With hybrid DFT (HSE06), we obtain for Cd2Hg2ZnSe3S2 (space group Cm) (+2% biaxial strain in the (100) plane) a first-shell Hg bond distance (max.) of 2.696 Å and a lattice strain perpendicular to the (100) planes of -1.981 %.

Calculations on Zr4N2O5 (space group I4cm) with DFT (PBEsol) yield a mean atomic volume of 12 Å³ per atom.

Calculations on LaPtSn2Si (space group I4mm) with DFT (r2SCAN) yield a mean atomic volume of 23 Å³ per atom.

With vdW-DF, we obtain for Nb5WCo4 (space group P4/mmm) a mean atomic volume of 15 Å³ per atom.

With HISS+SOC, we obtain for La2HfO2 (space group I4/mmm) a density of states within about 0.2 eV of the Fermi energy of 0.594 states/eV per atom.

Calculations on Sc2In3B2N7 (space group I4mm) with PET-OMat-S (machine-learned potential) yield a heat of formation of 0.0 eV per atom.

With vdW-DF-cx, we obtain for VRu2Ga (space group Pm-3m) a computed band gap E_g of 0.0 eV.

Calculations on Mo2VReS8 (space group Imm2) (+2.4% biaxial strain in the (010) plane, other dimensions held) with r2SCAN+D3(BJ) (remark: doubtful: the gap is so narrow that the bands may be inverted) yield a hole effective mass (harmonic mean over directions) of 0.751 m_0.

With SevenNet-0 (machine-learned potential), we obtain for Y12TlSn3 (space group P4/mmm) a mean atomic volume of 29 Å³ per atom.

With hybrid DFT (HSE06), we obtain for ordered Mg0.2Cd0.4Hg0.4S (space group R3m) a computed direct band gap of 1.423 eV.

Calculations on VZrS2Se2 (space group P-3m1) with hybrid DFT (HSE06) yield a net magnetization of 0.2 μB per atom.

With DFT (PBEsol), we obtain for Fe4TiSi3 (space group P4/mmm) (-2% biaxial strain in the (001) plane) a density of states within about 0.2 eV of the Fermi energy of 0.248 states/eV per atom, an energy relative to the unstrained structure of 14.79 meV atom⁻¹ and a direction-averaged in-plane stress σ_ip (positive for tension) of -11.14 GPa.